[HSE] Lu6IrO12 (space group #148): theoretical least direct gap = 2.00 eV
[HSE] Fe2Se3S (space group #4): theoretical least direct gap = 2.18 eV
[HSE] Rb2GaAlSn4 (space group Cc): theoretical least direct gap = 0.84 eV
[HSE] GeSi (space group R-3m): theoretical least direct gap = 1.19 eV
[HSE] AlO(OH) (space group #36): theoretical least direct gap = 7.24 eV
[HSE06+D3] BaCu2O4 (space group #69): theoretical least direct gap = 3.05 eV, theoretical band gap with spin-orbit coupling = 2.71 eV, density = 5.17 g/cm³, energy above competing phases = 31 meV/atom
[r²SCAN+rVV10] LiInSe2 (space group #141): theoretical least direct gap = 1.32 eV; vs measured: LiInSe2 (Pna21): band gap = 2.86 eV
[HSE06+D3] BaAg2Te2 (space group #62): theoretical least direct gap = 1.57 eV, theoretical band gap with spin-orbit coupling = 1.37 eV, density = 7.14 g/cm³, energy above competing phases = -21 meV/atom
[r²SCAN] ZnAl2SiN4 (space group #31): theoretical least direct gap = 4.47 eV
[HSE] PbSi2Se2 (space group #164): theoretical least direct gap = 1.19 eV
[HSE] Pb(CN)I (space group #156): theoretical least direct gap = 3.43 eV
[HSE06+D3] AgMg2AlTe4 (space group #31): theoretical least direct gap = 2.88 eV, density = 4.70 g/cm³, energy above competing phases = 42 meV/atom
[r²SCANh] LiTaO3 (space group #62): theoretical least direct gap = 4.07 eV, theoretical band gap with spin-orbit coupling = 4.07 eV, density = 7.79 g/cm³, energy above competing phases = 113 meV/atom; vs measured: LiTaO3 (R3c): smallest direct gap = 4.9 eV (298 K), band gap = 4.7 eV, density = 7450 kg/m³, or 7.45 g/cm³ (single crystal, trigonal 3m)
[HSE] BaLa2ZnTe5 (space group I4/mcm): theoretical least direct gap = 0.80 eV
[HSE] KLaSe2 (space group #166): theoretical least direct gap = 3.41 eV, theoretical band gap with spin-orbit coupling = 2.85 eV
[HSE] ZnTiO3 (space group C2/m): theoretical least direct gap = 3.68 eV; vs measured: ZnTiO3 (R-3): band gap = 3.1 eV